Within r²SCAN, DyTiGe (space group P4/nmm) is found to have a Dy-5d N(EF) per eV per Dy atom of 0.50, a Ti-3d N(EF) per eV per Ti atom of 0.45, a Ge-4s N(EF) per eV per Ge atom of 0.004 and a Ge-4p N(EF) per eV per Ge atom of 0.097.
Within r²SCAN, Sn8Ba2Sb (space group P-1) is found to have a Ba-5d N(EF) per eV per Ba atom of 0.35, a Sn-5s N(EF) per eV per Sn atom of 0.072, a Sn-5p N(EF) per eV per Sn atom of 0.34, a Sb-5s N(EF) per eV per Sb atom of 0.038 and a Sb-5p N(EF) per eV per Sb atom of 0.44.